First-principles data

- Ba5Al4Bi5 (P4nc, tetragonal): r2SCAN+rVV10 density of states at the Fermi level 0.55 per eV per atom
- LiCSO3F3 (P21/c, monoclinic): r2SCAN+rVV10 C44 5.8 GPa, C55 7.5 GPa, C66 11.2 GPa, C15 -1.7 GPa, C25 -0.5 GPa, C35 2.8 GPa
- Tl2(OH)Br (P21/m, monoclinic): r2SCAN+rVV10 average electron effective mass 0.31 m0
- Fe15Ge8O36 (P-1, triclinic): r2SCAN+U total magnetic moment per atom 0.00 μB/atom